DFT results

At the HSE06 level, oxygen vacancy with incorporated fluorine near the interface between amorphous Al₂O₃ and the amorphous InGaZnO₄ beneath it (1.4 Å into the amorphous Al2O3 from interface 2) (remark: one site in one model; not checked against measurements) shows a binding energy Eb referenced to an isolated F atom, positive for a bound state, with the defect charge unchanged at +1 of 7.41 eV. At the HISS level, oxygen vacancy with incorporated fluorine near the interface between amorphous SiO₂ and the amorphous InGaZnO₄ beneath it (0.3 Å into the amorphous SiO2 from interface 1) (remark: one site in one model; a nearby site is lower; a lower state of another sort isn't counted; not checked against measurements) shows a binding energy of F relative to a free F atom (positive if bound), Fermi level at the VBM of amorphous InGaZnO₄ of 3.15 eV and a dissociation energy for release of a free F atom, EF at midgap of a-InGaZnO₄ of 4.93 eV.